Calculated properties

SrCa5S6 (space group C2/m); HSE06; computed band gap 3.4 eV
Ca2CuGa3Al4 (space group P-4m2); N12; density of states within about 0.4 eV of the Fermi level 0.296 states/eV per atom
Mg6AgAl (space group I4/mmm), (100) surface, 11.2 Å film; SG4; work function 3.7 eV
Cd4Hg3S6Se (space group Cm), Ga substituting for Cd (site 4 of 4), 25% Ga; PBEsol; computed gap between filled and empty levels 0.000 eV
ZrSe2Br2 (space group P-1), sheet, 2 layers; SCAN+rVV10; electron affinity 4.4 eV
Au5Al, (10-10) film, about 13 Å thick ({11-20} on the underlying hexagonal axes), with Ag for the outermost Au; HSE06; work function 4.2 eV
CrRh5 (space group Cmmm), (010) surface, 22.4 Å film; r2SCAN; mean distance to the nearest neighbour 2.640 Å; distance between the film's outermost nuclei 20.69 Å; shortest distance between two atoms 2.589 Å
barium hexafluoronickelate(IV) (BaNiF6), (11-20) slab, about 11 Å thick, with Br for the outermost F; r2SCAN; computed band gap 0.0 eV
Ag2Al3 (space group R-3m), neutral Xe interstitial, 35-atom cell, Al-rich; r2SCAN; formation energy 8.7 eV
TiTe2 (space group R-3m), neutral Te vacancy, 36-atom cell; r²SCAN+D3(BJ); density of states within about 0.4 eV of the Fermi level 0.497 states/eV per atom
(110) Gd2AgZn surface (space group P4/mmm), 7.6 Å film; HSE06 (remark: doubtful: it includes the strain energy of another functional's geometry); surface energy 1.0 J/m²
GaAlSb2 (space group C222), neutral Ga-on-Al antisite (site 2 of 2), 24-atom cell, from the pure elements; HSE06 (remark: doubtful: it includes the strain energy of another functional's geometry); formation energy 0.1 eV
Ca2Ga2O5 (space group Ima2), point defect Co_{Ga} (4-fold site), 12.5% Co; Hartree-Fock; net spin moment of the cell 4 μB; largest spin moment on one atom 3.544 μB
MnW3B8 (space group Pm); r2SCAN; formation energy -0.3 eV per atom
(10-11) Sc2Hf2Zr surface (space group R-3m), 8.2 Å film; optB88-vdW; density of states within about 0.2 eV of the Fermi level 1.474 states/eV per atom
(001) Ba2Ag2S2Se surface (space group C2/m), 11.9 Å film; r2SCAN; surface energy 0.3 J/m²
(110) Hf3TaRh2 surface (space group P4/mmm), 6.9 Å film; optB88-vdW; density of states within about 0.2 eV of the Fermi level 0.952 states/eV per atom
BaLaAu4 (space group I-4m2), (100) surface, 4.2 Å film; PBEsol; density of states within about 0.2 eV of the Fermi level 0.596 states/eV per atom
C38-type manganese aluminum germanide; PBEsol+DMFT; largest lasting moment of a d shell in the paramagnet 2.113 μB; largest instantaneous moment of a d shell 2.687 μB
(010) Zr2ZnSi surface (space group Amm2), 9.5 Å film; HSE06; work function 3.8 eV
K4Cu2SbBi (space group Amm2), Sn substituting for Sb, 1 in 4; PBEsol+D3(BJ) (remark: doubtful); net spin moment of the cell 0.500 μB; largest spin moment on one atom 0.193 μB
Hg4TeSO8 (space group P2), sheet, 1 layer; r²SCAN+D3(BJ); mean distance to the nearest neighbour 1.807 Å; height between the outermost atoms 2.041 Å; lattice constant a 7.127 Å; lattice constant b 9.531 Å
Fe4RhPd4 (space group I4/mmm); PBEsol (remark: without LO-TO splitting); highest zone-center phonon 244 cm⁻¹
CdHg2Se2Te (space group Cmc21), (110) surface, 13.2 Å film; HSE06; electron affinity 4.5 eV